* Ga2SrS4 [I-4, tetragonal]: r2SCAN+rVV10 total magnetic moment per atom 0.00 Bohr magnetons per atom
* CrTlS2 [R3m, rhombohedral]: r2SCAN+rVV10 total magnetic moment per atom 0.75 Bohr magnetons per atom [expt.: CrTlS2 (phase not stated): saturation moment per atom = 0.497 μB (powder, 3 K)]
* Cu2BaO2Br [I4/m, tetragonal]: r2SCAN+rVV10 total magnetic moment per atom 0.00 Bohr magnetons per atom
* PdFeF6 [C2/m, monoclinic]: r2SCAN+U total magnetic moment per atom 0.50 Bohr magnetons per atom
* CrTiGe [P-62m, hexagonal]: PBE total magnetic moment per atom 0.40 Bohr magnetons per atom
* KAs4O6I [P6/mmm, hexagonal]: r2SCAN+rVV10 total magnetic moment per atom 0.00 Bohr magnetons per atom
* Co2Sb5Te [C2/m]: r2SCAN total magnetic moment per atom 0.12 Bohr magnetons per atom
* K3CrO8 [I-42m, tetragonal]: r2SCAN+U (remark: the magnetic order is undecided) total magnetic moment per atom 0.08 Bohr magnetons per atom
* PdCaO3 [R-3, rhombohedral]: r2SCAN+rVV10 total magnetic moment per atom 0.00 Bohr magnetons per atom
* Na3HfF7 [Fmm2]: HSE06 total magnetic moment per atom 0.00 Bohr magnetons per atom
* MgAc2SiO6 [P6_3mc, hexagonal]: r2SCAN total magnetic moment per atom 0.00 Bohr magnetons per atom
* Y2SnSe5 [C2/c]: r2SCAN+rVV10 total magnetic moment per atom 0.00 Bohr magnetons per atom